Computed values

At the r²SCAN ΔSCF on r²SCAN+rVV10 geometries level, a surface Ge atom (bonded to H and 3 Ge; 0.4 Å below the adsorbate-free surface's top heavy atom) beside reacted HI (split into I (on Ge) and H (on Ge)) on clean Ge(100)-p(2×2) surface with asymmetric dimers (θ = 0.78 nm⁻²) (remark: its lab check passed, but had no case like this; a 3p hole stands in for the 3d one; other products may be lower) shows a Ge 3d5/2 binding energy (referenced to the vacuum level of the adsorbate-free surface, calibrated to one measured line) of 34.00 eV, a germanium 3d5/2 core-electron binding energy shift (ΔCEBE) from the same level in the substrate of 0.20 eV, an initial-state contribution to the substrate-referenced germanium 3d5/2 binding-energy shift of 0.04 eV and a final-state term of ΔE_B(Ge 3d5/2) relative to the substrate peak of 0.16 eV.